{"compound": "initially bare monoclinic HfO2(-111), after adding 10.7 HF per nm²", "system": "one impact of a neutral 25 eV Ar atom, θi = 0°, aimed at a spot 0.1 Å from the highest-lying Hf atom, trajectory line 1.08 Å from F lying 1.5 Å above the top and 1.79 Å from F lying 0.9 Å above the top, T = 0 K, depth counted down from the host's highest atom, negative above it", "method": "r2SCAN molecular dynamics", "remark": "the total energy wasn't well conserved; one trajectory, not a mean", "ΔE_pot(t = 1.2 fs) [eV]": -0.02, "ΔE_pot(t = 7.1 fs) [eV]": 0.10, "ΔE_pot(t = 13 fs) [eV]": 1.30, "ΔE_pot(t = 19.1 fs) [eV]": 5.40, "ΔE_pot(t = 27.3 fs) [eV]": 5.89, "ΔE_pot(t = 34.1 fs) [eV]": 11.59}
{"compound": "pristine InP(110)", "system": "recoil ejection of P from the surface, θ = 25° from the outward normal, φ random over open azimuths, P with 3 P-In surface bonds sitting 0.01 Å beneath the highest atom, ER = 7.278 eV, 1.47 nm² cell, T = 0 K, one trajectory", "method": "r2SCAN molecular dynamics", "ΔE_pot(t = 109.46 fs) [eV]": 5.05}
{"compound": "initially clean Al(100) surface with F at a coverage of 12.6 × 10¹⁴ cm⁻²", "system": "recoil ejection of AlF from the surface, kick along the outward normal to the group AlF as a whole with ligands that it shared with its neighbours, which has 5 Al-F, 2 Al-Al and 1 F-Al bonds to the surface and whose Al lies 1.16 Å below the highest atom, 1.27 nm² cell at 0 K, one trajectory after a recoil of 13.35 eV", "method": "r2SCAN molecular dynamics", "ΔE_pot(t = 72.1 fs) [eV]": 6.18, "ΔE_pot(t = 87.09 fs) [eV]": 7.04, "ΔE_pot(t = 107.18 fs) [eV]": 8.97, "ΔE_pot(t = 141.3 fs) [eV]": 9.48}
{"compound": "Si(111) fully capped with H on top Si sites, 5.2 nm⁻² of which have been exchanged for F", "system": "one impact of a neutral 25 eV Ar atom, θ = 0°, impact point 0.1 Å from the uppermost Si atom, impact parameter 0.10 Å to an H at +1.5 Å and 0.10 Å to an Si at 0 Å relative to the top, Ts = 0 K, depth positive below the highest host atom, negative above", "method": "r2SCAN molecular dynamics", "remark": "one trajectory, not a mean", "ΔE_pot(t = 35.3 fs) [eV]": 7.57, "ΔE_pot(t = 46.9 fs) [eV]": 9.27, "ΔE_pot(t = 114.7 fs) [eV]": 15.69, "ΔE_pot(t = 195.7 fs) [eV]": 13.29, "ΔE_pot(t = 249.7 fs) [eV]": 11.43, "ΔE_pot(t = 291.7 fs) [eV]": 11.26}
{"compound": "(0001) surface of α-quartz SiO2 bearing 9.7 geminal silanols per nm², with 4.2 HCl per nm² added", "system": "recoil ejection of Cl from the surface, kick along the outward normal to the Cl atom, which has no covalent bonds to the surface and lies 1.03 Å below the highest atom, 1.44 nm² cell at 0 K, one trajectory after a recoil of 2.07 eV", "method": "r2SCAN molecular dynamics", "remark": "may be off, as the trajectory didn't conserve energy well", "ΔE_pot(t = 16.3 fs) [eV]": 0.24, "ΔE_pot(t = 32.8 fs) [eV]": 0.52, "ΔE_pot(t = 52.3 fs) [eV]": 0.79, "ΔE_pot(t = 73.3 fs) [eV]": 0.93, "ΔE_pot(t = 98.8 fs) [eV]": 1.03, "ΔE_pot(t = 125.8 fs) [eV]": 1.02}
{"compound": "clean Ge(100)-p(2×2) buckled-dimer surface after addition of 4.7 Cl atoms per nm²", "system": "recoil ejection of Cl from the surface, 4.054 eV Cl recoil perpendicular to and away from the surface, outermost site, 1 Cl–Ge surface bond, cell area 1.28 nm², 0 K, one run", "method": "r2SCAN molecular dynamics", "ΔE_pot(t = 13.15 fs) [eV]": 1.01, "ΔE_pot(t = 25.11 fs) [eV]": 1.89, "ΔE_pot(t = 43.21 fs) [eV]": 2.68, "ΔE_pot(t = 67.1 fs) [eV]": 3.16, "ΔE_pot(t = 93.89 fs) [eV]": 3.40}
{"compound": "GaN(0001) with 0.75 ML Cl (three per four top-layer Ga atoms)", "system": "one impact of a neutral 25 eV Ar atom, θi = 0°, aimed at a spot 0.1 Å from the highest-lying Ga atom, trajectory line 1.78 Å from Cl lying 1.8 Å above the top and 1.85 Å from Cl lying 1.8 Å above the top, T = 0 K, depth counted down from the host's highest atom, negative above it", "method": "r2SCAN molecular dynamics", "remark": "the total energy wasn't well conserved; one trajectory, not a mean", "ΔE_pot(t = 1.2 fs) [eV]": -0.02, "ΔE_pot(t = 7.1 fs) [eV]": 0.09, "ΔE_pot(t = 13 fs) [eV]": 0.93, "ΔE_pot(t = 19.2 fs) [eV]": 4.01, "ΔE_pot(t = 26.1 fs) [eV]": 8.14, "ΔE_pot(t = 34.1 fs) [eV]": 7.79}
{"compound": "bare a-Al2O3", "system": "one impact of a neutral 25 eV Ar atom, θ = 0°, aim point 0.1 Å from the topmost Al, impact parameter 0.10 Å to an Al 0.5 Å below the top and 1.69 Å to an O at the top, T = 0 K, depth positive below the host's top atom, negative above", "method": "r2SCAN molecular dynamics", "remark": "one trajectory, not a mean; a learned potential made the glass", "ΔE_pot(t = 56 fs) [eV]": 11.22, "ΔE_pot(t = 81.4 fs) [eV]": 12.54, "ΔE_pot(t = 106.4 fs) [eV]": 13.12, "ΔE_pot(t = 131.2 fs) [eV]": 12.95, "ΔE_pot(t = 174.1 fs) [eV]": 11.16}
{"compound": "WS2 (monolayer)", "system": "one impact of a neutral 15 eV Ar atom, incidence angle 0°, b = 0.49 Å from the topmost S and b = 1.42 Å from W 1.6 Å below the top, T_slab = 0 K, depth below the uppermost host atom, negative above", "method": "r2SCAN molecular dynamics", "remark": "one trajectory, not a mean", "ΔE_pot(t = 578.9 fs) [eV]": 4.39}
{"compound": "pristine MgO(100)", "system": "one impact of a neutral 50 eV Ar atom, perpendicular impact aimed 1.09 Å off a top O and 1.11 Å off a top Mg, slab held at 0 K, depths counted downward from the highest host atom, negative above it", "method": "r2SCAN molecular dynamics", "remark": "the total energy wasn't well conserved; one trajectory, not a mean", "ΔE_pot(t = 23.1 fs) [eV]": 19.09, "ΔE_pot(t = 32.2 fs) [eV]": 21.00, "ΔE_pot(t = 125.9 fs) [eV]": 28.45, "ΔE_pot(t = 169.5 fs) [eV]": 23.43, "ΔE_pot(t = 202.3 fs) [eV]": 19.00, "ΔE_pot(t = 234.2 fs) [eV]": 18.16}
{"compound": "fluorinated rutile SnO2(110), with 4.7 terminal F and 4.7 bridging F per nm²", "system": "recoil ejection of O from the surface, O atom 2.02 Å below the topmost atom, with 3 O-Sn bonds to the surface, 9.171 eV recoil along the outward surface normal, 1.29 nm² cell, 0 K, single trajectory", "method": "r2SCAN molecular dynamics", "ΔE_pot(t = 5.19 fs) [eV]": 0.74, "ΔE_pot(t = 10.84 fs) [eV]": 3.08, "ΔE_pot(t = 16.76 fs) [eV]": 5.76, "ΔE_pot(t = 27.05 fs) [eV]": 6.89, "ΔE_pot(t = 40.04 fs) [eV]": 7.35, "ΔE_pot(t = 54.34 fs) [eV]": 7.53}